First-principles data

Compound  Case  Method  Remark  log10 θ_mol,eq (fractional, non-reactive) at 400 °C
TiN (100), bare  MoO2Cl2 adsorbed on a full inhibitor layer of isopropanol (bound by iPrOH → C3H7O* + ½ H2; 5.0 per nm²), less one molecule per cell,, surface cell area 1.78 nm², p = 10 Pa  transition-state theory on rev-vdW-DF2//r²SCAN+rVV10  not checked against measurements; it binds more strongly between the inhibitors; with estimated vibrations  -6.4